Calculated properties

Calculations on MgSiN₂ in R-3m with r²SCAN yield a net moment of 0.00 μB/atom. Calculations on MoNi4P in Cmcm with r²SCAN (remark: the magnetic order is undecided) yield a net moment of 0.24 μB/atom. Calculations on MgCuGe₃N₅ in P222₁ with r²SCAN yield a net moment of 0.00 μB/atom. Calculations on Pd₃B in Pnma with r²SCAN yield a net moment of 0.00 μB/atom. With r2SCANh, we obtain for ReInBaO₆ in P-6c2 a net moment of 0.00 μB/atom. Calculations on Au₆Pd₃Ni in C2/m with r²SCAN (remark: the magnetic order is undecided) yield a net moment of 0.00 μB/atom. Calculations on SnSe₃ in C2/m with r2SCAN+rVV10 yield a net moment of 0.00 μB/atom. With r²SCAN, we obtain for Sc₂Ge in Cmcm (remark: the magnetic order is undecided) a net moment of 0.00 μB/atom. With r²SCAN, we obtain for Al₂CoSi in P2₁/m a net moment of 0.00 μB/atom. Calculations on Nb7Fe4Ge2 in C2/m with r²SCAN yield a net moment of 0.00 μB/atom. Calculations on Sr₃As₄O₁₂Cl₂ in R-3 with r2SCAN+rVV10 yield a net moment of 0.00 μB/atom. With r²SCAN, we obtain for RuCaO₄ in I4₁/amd a net moment of 0.00 μB/atom.